bare Cu(111), surface Cu atom (bonded to 9 Cu, and to Si of the adsorbate; level with the adsorbate-free surface's top heavy atom; one of 3 alike) beside reacted SiCl2 (split into ClSi (on Cu) and Cl (on Cu)), coverage 1.14 per nm²
functional: PBEsol ΔSCF on r2SCAN+rVV10 geometries
remark: its lab check passed, but had no case like this; other products may be lower
copper 2p3/2 electron binding energy below the Fermi level after calibration against a single experimental peak: 933.09 eV
Cu 2p3/2 binding energy shift relative to the substrate peak: 0.28 eV